Calculated properties

Formula, Symmetry, System, Method, Remark, Result
Ca3Zn, "Cmcm, No. 63", "neutral boron at an interstitial site, Ca-rich environment, 24 atoms per supercell", r2SCAN+D3(BJ), doubtful, defect formation energy 0.87 eV
(100) Zr2In surface, "C2/m, No. 12", d_slab = 11.5 Å, MACE-MPA-0 (machine-learned potential), -, surface energy 1.28 J/m²
(311) K2Pt surface, "Fm-3m, No. 225", d_slab = 11.3 Å, vdW-DF3-opt1, -, ionization potential 3.04 eV
InAlAsSb, "R3m, No. 160", "neutral vacant indium site (next to 1 As and 3 Sb), supercell of 32 atoms", r2SCAN meta-GGA, doubtful, net spin moment of the cell 0.261 μB; largest spin moment on one atom 0.038 μB
(100) dicalcium plumbide surface, "Pnma, No. 62", d_slab = 14.7 Å, vdW-DF2, -, ionization potential 3.15 eV
Ti3In, "Pm-3n, No. 223", "neutral indium-on-titanium antisite, Ti-rich environment, 32 atoms per supercell", PET-MAD-S 1.6 (machine-learned potential), -, defect formation energy 0.77 eV
Al2B4N5As, "Cm, No. 8", "neutral vacant aluminum site (site 1 of 2), supercell of 24 atoms", DFT (PBEsol), -, density of states within about 0.4 eV of the Fermi level 0.144 states/eV per atom
Li8Te3S, Pm-3m, -, DFT-LDA, -, hole mass (harmonic mean over directions) 0.484 m_e
B1 lead monoselenide, -, "palladium at the lead position, 1/16 substitution", r2SCAN meta-GGA, -, lattice constant a 6.117 Å; mean distance from the doped site to its 6 nearest neighbours 2.866 Å; change in volume per atom -3.145 %
(010) Pb2FeBiO6 surface, "C2/m, No. 12", d_slab = 8.5 Å, PBEsol+DMFT, not the ground state, largest lasting moment of a d shell in the paramagnet 4.645 μB; largest instantaneous moment of a d shell 4.682 μB
antifluorite dimagnesium germanide, "Fm-3m, No. 225", "phosphorus at the magnesium position, 1/16 substitution", DFT-LDA, doubtful, substitution energy 1.83 eV
LaAuPt2, Cmcm, -, DFT (PBEsol), -, density of states within about 0.4 eV of the Fermi level 0.555 states/eV per atom
scheelite LuNbO4, I41/a, -, HSE06 hybrid DFT, -, volume 11.9 Å³ per atom
ordered Si0.5Ge0.25Sn0.25, "Imm2, No. 44", "bismuth at the tin position, 1/8 substitution", r2SCAN meta-GGA, -, density of states within about 0.4 eV of the Fermi level 0.167 states/eV per atom
ordered Sb2S0.5Te2.5, "Cm, No. 8", -, SevenNet-0+D3(BJ) (machine-learned potential), -, volume 30.2 Å³ per atom
Zr2TiVS8, "P2/m, No. 10", "selenium at the sulfur position (site 4 of 4), 1/16 substitution", PBEsol+DMFT, "doubtful: differences from other cells or methods may come from unequal k-meshes, smearings or other settings", largest lasting moment of a d shell in the paramagnet 1.643 μB; largest instantaneous moment of a d shell 2.191 μB
(110) CaMgAgGa surface, "F-43m, No. 216", d_slab = 7.3 Å, HSE06 hybrid DFT, -, density of states within about 0.2 eV of the Fermi level 0.429 states/eV per atom
(110) Fe2Co surface, "I4/mmm, No. 139", d_slab = 7.9 Å, HSE12s, -, calculated band gap 0.00 eV
ordered Al0.5Ga0.5Se, "Cm, No. 8", -, HSE06+D3(BJ), -, calculated band gap 1.74 eV
Au4Zn3In, "P4/mmm, No. 123", -, r2SCAN+SOC, -, density of states within about 0.4 eV of the Fermi level 0.231 states/eV per atom
La2Ir, "P-3m1, No. 164", "neutral hydrogen at an interstitial site, La-rich environment, 27 atoms per supercell", SevenNet-0 (machine-learned potential), -, defect formation energy -0.68 eV
Ga3N2P, P31m, "(10-10) surface, 15.3 Å film", r2SCAN meta-GGA, -, ionization potential 5.63 eV
Sr2Ca2Pt2Pd, "R3m, No. 160", -, HSE06 hybrid DFT, -, longitudinal speed of sound in a polycrystal 3.316 km/s; transverse speed of sound in a polycrystal 1.767 km/s; elastic Debye temperature 196.6 K
CaPdIn5, "P4/mmm, No. 123", "neutral vacant indium site (12-fold site), supercell of 28 atoms", r2SCAN meta-GGA, -, density of states within about 0.4 eV of the Fermi level 0.363 states/eV per atom